Computed values

According to r2SCAN meta-GGA, epsilon-titanium hydride [I4/mmm, No. 139] has a density ρ of 3.89 g/cm3, an energy relative to competing phases of -67 meV atom⁻¹ and an electronic DOS g(E_F) of 0.27 per eV per atom. In experiments on it, the density is 3.91 g/cm³ (face-centred tetragonal).
At the r2SCAN+rVV10 level, Sn2TeCl2 [P-3m1, No. 164] shows a density ρ of 4.84 g/cm3, an energy relative to competing phases of 80 meV atom⁻¹ and an E_coh of 3.18 eV/atom.